{"formula": "orthorhombic ZrNb2C2", "sg": "#71", "xc": "DFT (r2SCAN)", "rms electron velocity at the Fermi level [10⁵ m/s]": 5.56, "a-axis plasma frequency [eV]": 4.85, "plasma energy along the b direction [eV]": 4.44, "ωp,c [eV]": 2.50}